Simulation summary

At the DFT (r2SCAN) level, an In atom (with a share of the trapped electrons; neighbours O at 2.14, 2.23 and 2.45 Å; H at 1.97 Å; nearest metal In at 3.24 Å; 1.52 Å from the defect) at an O vacancy with one H 3.1 Å away (charge -1; as H on metal; the missing O was bonded to 3 In; the metals nearest to the vacant site are In at 1.5 Å, In at 2.1 Å, In at 2.4 Å, Zn at 2.4 Å and In at 3.6 Å) in amorphous In-Zn oxide (In:Zn = 2:1) (remark: such values missed their lab check, which had only other elements; a learned potential made the glass; it may ionize in a larger cell; metals trap two of the electrons, and in HSE06 such forms are almost never as stable as charge +1; includes a lasting rearrangement of the glass) shows a quadrupole coupling C_Q of ¹¹⁵In of 183 MHz and a field-gradient asymmetry η of 0.49.

According to r2SCAN+rVV10, ZnO in the NaCl (B1) structure containing 8.33% sodium and 8.33% gallium on the metal sites (zero stress, one Zn₄₀Na₄Ga₄O₄₈ special quasirandom structure (SQS)) (remark: this method missed its lab check) has an energy relative to the wurtzite phase of 63.7 meV per formula unit.